- near-interface carbon interstitial in SiO₂/4H-SiC(112̄0), interface 2, site 6.3 Å inside 4H-SiC, bonding (1C, 2Si) at +2 and (1C, 3Si) at -2: hybrid DFT (HSE06) (remark: one site in one model) integrated spin density in charge state +1 1 Bohr magnetons, shortest interatomic distance from the C atom to a bonded neighbor, C, charge state +1 1.307 Å, intrinsic atomic orbital charge, C atom, q = +1 -0.49 e, highest Hirshfeld atomic spin density, on C, q = +1 0.31 Bohr magnetons